Simulation summary

r2SCAN gives In2ZnRh4Sc in No. 123 an elastic constant C11 of 282 GPa, an elastic constant C12 of 105 GPa, an elastic constant C13 of 131 GPa, an elastic constant C33 of 260 GPa, an elastic constant C44 of 86.4 GPa and an elastic constant C66 of 69.3 GPa.
r2SCAN gives Co2KS2 in No. 139 a bare conduction-electron plasma energy Ep of 2.07 eV, a smallest principal Drude plasma energy ħω_p of 0.03 eV, a lowest-energy plasmon of 0.70 eV, an interband absorption edge of 0.74 eV, a transparency window width above the plasmon energy of 0.04 eV and a solar absorptance of an opaque sample of 73 %.
r2SCAN gives Pt14PdFe in No. 38 a formation energy from the elements of -0.1 eV per atom.
r2SCAN gives V2IrSi2 in P4/mbm an absorptive part of the interband relative permittivity at 0.5 eV of 22, an absorptive part of the interband relative permittivity at 0.75 eV of 14, an absorptive part of the interband relative permittivity at 1 eV of 18, an absorptive part of the interband relative permittivity at 1.25 eV of 23, an absorptive part of the interband relative permittivity at 1.5 eV of 26 and an absorptive part of the interband relative permittivity at 2 eV of 25.
HSE06 predicts that RbPbVO5 in C2/c has a theoretical bandgap of 2.5 eV.
r2SCAN predicts that Pt2NiCa in No. 166 has an unscreened plasma frequency of 3.55 eV, a root-mean-square Fermi velocity of 3.78 ×10⁵ m/s, a ρ0 × λ of 15.7 ×10⁻¹⁶ Ω m², an ωp,min of 2.40 eV, a plasma frequency along the direction where it is highest of 4.01 eV and a ρλ along the most favorable axis of 12.8 ×10⁻¹⁶ Ω m².
r²SCAN+rVV10 gives PaNa5Te5 in No. 12 a shortest Pa–Te distance of 2.99 Å and a shortest Na–Te distance of 3.02 Å.
r2SCAN gives PaTh4O10 in No. 87 an average electron effective mass of 3.60 m0.